Simulation summary

orthorhombic ordered Sn0.25Si0.75O2 [Immm, #71] / PBE / bulk modulus 232 GPa
rock-salt yttrium monophosphide [Fm-3m, #225] / PBE / bulk modulus 86 GPa
Al4As3Sb [Amm2] / PET-OMat-S (machine-learned potential) / bulk modulus 61 GPa
bcc molybdenum / PBEsol / bulk modulus 279 GPa [lab value: bulk modulus = 272.5 GPa (298 K, isothermal)]